Simulation summary

Ca4Zn2As2Te3 (P-3m1), neutral Te vacancy / r2SCAN+rVV10 / change of the net moment by a vacancy: 0.14 μB
orthorhombic CeNi3 (1 0 0) (Pmma), no spin / r2SCAN+rVV10 / work function: 3.39 eV
NiPt2Si3 (Pnma), (230) surface, no spin / DFT-r2SCAN / surface energy: 1.47 J/m2
trigonal PbSi2O6 (P-31m) / r2SCAN+rVV10 / bulk modulus: 224 GPa
orthorhombic K2LiAgP2O7 (C2221) / DFT-r2SCAN / density: 3.45 g/cm³ / energy above competing phases: 34 meV/atom / cohesive energy: 4.71 eV/atom
cubic Ti8Co15Si8 (1 0 0) (F-43m) / DFT-r2SCAN / surface energy: 2.67 J/m2
NaCuHgHfO4 (P2/c) / DFT-r2SCAN / magnetic moment: 0.00 μB/atom
triclinic Ag32OsO2(N2SO2)7N2 (P1) / r2SCANh (remark: the magnetic order is undecided) / largest atomic moment: 0.61 μB / magnetisation: 0.02 T
Ca3Zn2Ta2SiO12 (I41/acd) / DFT-r2SCAN / shear modulus: 72 GPa / Young's modulus: 182 GPa
tetragonal NaMg2GaTe4 (1 1 0) (I-42m) / r2SCAN+rVV10 / surface energy: 0.43 J/m2
monoclinic NaSr5GdMg5O12 (P21/m) / DFT-r2SCAN (remark: the magnetic order is undecided) / magnetic moment: 0.29 μB/atom
orthorhombic Ta3Be2Si (1 1 2) (Cmcm) / DFT-r2SCAN / work function: 4.19 eV
cubic Rh2InAl (3 3 1) (Fm-3m) / r2SCAN+rVV10 / surface energy: 1.94 J/m2
rhombohedral Sc2TaS6 (R-3) / r2SCAN+D4 / density: 4.03 g/cm³ / energy above competing phases: 113 meV/atom / states at Fermi level: 0.38 per eV per atom
trigonal CaGe2 (P-3m1) / DFT-r2SCAN / shear modulus: 34 GPa / Young's modulus: 85 GPa
orthorhombic ThTaN3 (Pnma) / DFT-HSE06 / theoretical least direct gap: 1.53 eV
cubic Mg9NiAu6 (Pm-3m) / DFT-r2SCAN / shear modulus: 30 GPa / Young's modulus: 80 GPa
triclinic Na8Mg2In4SnGeTeSe4S11 (P1) / DFT-r2SCAN / density: 4.01 g/cm³ / energy above competing phases: 63 meV/atom / cohesive energy: 3.34 eV/atom
KBaTeF (P4/nmm) / r2SCAN+rVV10 / bulk modulus: 32 GPa
orthorhombic Ba2AgO3 (Pbcm) / DFT-r2SCAN / shear modulus: 37 GPa / Young's modulus: 95 GPa
KPdNb3O9 (Pnc2), (111) surface / DFT-r2SCAN / surface energy: 1.07 J/m2
trigonal K4Y5Bi4Se2 (P-3m1), no spin / r2SCAN+rVV10 / formation energy: -1.13 eV/atom
K2Ta5N8 (P2/m), (001) surface / DFT-r2SCAN / surface energy: 0.28 J/m2
tetragonal Sr3Sc2O5Te (P4/mmm) / DFT-r2SCAN / shear modulus: 49 GPa / Young's modulus: 125 GPa